{"compound": "a-In-Ga-O (cation ratio In:Ga = 3:1)", "system": "O atom (bonded to 1 In and 2 Ga; 1.32 Å from the defect) at interstitial H (charge -1; as a hydroxyl; nearest metals Ga at 2.5 Å, Ga at 2.5 Å, In at 2.5 Å, In at 2.6 Å and In at 2.7 Å)", "method": "DFT (r2SCAN)", "remark": "such values missed their lab check; a learned potential made the glass; metals trap two of the electrons, and in HSE06 such forms are almost never as stable as charge +1", "electric quadrupole coupling constant C_Q of the O-17 nucleus [MHz]": -3.38, "ηQ": 0.23}
{"compound": "a-InGaZnO (In:Ga:Zn = 1:3:2)", "system": "O atom (bonded to 1 In and 3 Zn; 4.00 Å from the defect) at interstitial H (charge -1; as a hydroxyl; nearest metals Zn at 2.6 Å, In at 2.6 Å, In at 2.7 Å, Ga at 3.0 Å and Ga at 3.1 Å)", "method": "HSE06 on r2SCAN geometries", "remark": "such values missed their lab check; a learned potential made the glass; metals trap two of the electrons, and in HSE06 such forms are almost never as stable as charge +1; the sign means little, as η is near 1", "electric quadrupole coupling constant C_Q of the O-17 nucleus [MHz]": -2.44}
{"compound": "a-InGaZnO (In:Ga:Zn = 1:1:4)", "system": "O atom (neighbours Zn at 1.95 Å (which has 4 O), In at 2.11 Å (5 O), In at 2.18 Å (5 O), Zn at 2.21 Å (5 O); 2.82 Å from the defect) at an O vacancy (charge +2; the missing O was bonded to 1 In and 3 Zn; nearest metals Zn at 2.4 Å, Zn at 2.4 Å, Zn at 2.4 Å, In at 2.6 Å and Zn at 3.1 Å)", "method": "LAK on r2SCAN geometries", "remark": "such values missed their lab check; a learned potential made the glass; includes a lasting rearrangement of the glass", "electric quadrupole coupling constant C_Q of the O-17 nucleus [MHz]": -3.62, "ηQ": 0.27}
{"compound": "a-InGaZnO (In:Ga:Zn = 1:3:6)", "system": "O atom (bonded to 1 Ga and 3 Zn; 3.05 Å from the defect) at an O vacancy holding one H (charge +1; as H on metal; the missing O was bonded to 1 In and 2 Zn; nearest metals Zn at 1.9 Å, In at 2.1 Å, Zn at 2.4 Å, Zn at 3.0 Å and Zn at 3.0 Å)", "method": "HSE06 on r2SCAN geometries", "remark": "such values missed their lab check; a learned potential made the glass", "electric quadrupole coupling constant C_Q of the O-17 nucleus [MHz]": -0.62}
{"compound": "a-InGaZnO (In:Ga:Zn = 1:4:1)", "system": "O atom (bonded to 3 Ga and 1 Zn at 1.87 to 2.46 Å), defect-free, melt-quenched sample 1", "method": "r2SCAN with semicore states", "remark": "such values missed their lab check; a learned potential made the glass", "electric quadrupole coupling constant C_Q of the O-17 nucleus [MHz]": 3.21}
{"compound": "low-density amorphous InGaZnO₄ (5.53 g/cm³)", "system": "O atom (bonded to 2 In and 2 Zn at 1.89 to 2.38 Å), defect-free, melt-quenched sample 1", "method": "r2SCAN with semicore states", "remark": "such values missed their lab check; a learned potential made the glass; the sign means little, as η is near 1", "electric quadrupole coupling constant C_Q of the O-17 nucleus [MHz]": -2.11}
{"compound": "amorphous Ga2O3", "system": "O atom (bonded to 3 Ga; 2.63 Å from the defect) at interstitial H (charge -1; as H on metal; nearest metals Ga at 1.6 Å, Ga at 2.1 Å, Ga at 2.8 Å, Ga at 2.8 Å and Ga at 3.5 Å)", "method": "DFT (r2SCAN)", "remark": "such values missed their lab check; a learned potential made the glass; usually not the lowest form at this charge", "electric quadrupole coupling constant C_Q of the O-17 nucleus [MHz]": 6.54, "ηQ": 0.07}
{"compound": "a-In-Ga-O (cation ratio In:Ga = 1:5)", "system": "O atom (bonded to 2 Ga; to 3 Ga without the defect; 2.50 Å from the defect) at an O vacancy (charge +2; the missing O was bonded to 2 In and 2 Ga; nearest metals Ga at 2.0 Å, In at 2.4 Å, In at 3.0 Å, Ga at 3.1 Å and In at 3.3 Å)", "method": "LAK on r2SCAN geometries", "remark": "such values missed their lab check; a learned potential made the glass; includes a lasting rearrangement of the glass; the sign means little, as η is near 1", "electric quadrupole coupling constant C_Q of the O-17 nucleus [MHz]": 5.33}
{"compound": "a-InGaZnO (In:Ga:Zn = 1:1:2)", "system": "O atom (bonded to 2 In and 1 Zn; 3.47 Å from the defect) at interstitial H (charge -1; as H on metal; nearest metals Zn at 1.5 Å, In at 2.0 Å, In at 3.3 Å, Zn at 3.6 Å and In at 3.7 Å)", "method": "HSE06 on r2SCAN geometries", "remark": "such values missed their lab check; a learned potential made the glass; usually not the lowest form at this charge; includes a lasting rearrangement of the glass", "electric quadrupole coupling constant C_Q of the O-17 nucleus [MHz]": 4.20}
{"compound": "In₂O₃ in the amorphous state", "system": "O atom (bonded to 4 In at 2.11 to 2.59 Å) (the higher in coupling of 2 such), defect-free, melt-quenched sample 4", "method": "DFT (r2SCAN)", "remark": "such values missed their lab check; a learned potential made the glass", "electric quadrupole coupling constant C_Q of the O-17 nucleus [MHz]": 3.78, "ηQ": 0.31}
{"compound": "a-InGaZnO (In:Ga:Zn = 2:2:1)", "system": "O atom (bonded to 2 In and 1 Ga; to 3 In and 1 Ga without the defect; 3.72 Å from the defect) at interstitial H (charge +1; as a hydroxyl; nearest metals In at 2.3 Å, Ga at 2.6 Å, In at 2.6 Å, In at 2.7 Å and Ga at 2.9 Å)", "method": "HSE06 on r2SCAN geometries", "remark": "such values missed their lab check; a learned potential made the glass", "electric quadrupole coupling constant C_Q of the O-17 nucleus [MHz]": 5.39}
{"compound": "a-InGaZnO (In:Ga:Zn = 1:2:1)", "system": "O atom (bonded to 2 Ga and 1 Zn; 2.52 Å from the defect) at interstitial H (charge -1; as H on metal; nearest metals Ga at 1.6 Å, Zn at 2.1 Å, Ga at 2.7 Å, Ga at 3.1 Å and Ga at 3.2 Å)", "method": "HSE06 on r2SCAN geometries", "remark": "such values missed their lab check; a learned potential made the glass; usually not the lowest form at this charge; includes a lasting rearrangement of the glass", "electric quadrupole coupling constant C_Q of the O-17 nucleus [MHz]": 5.26}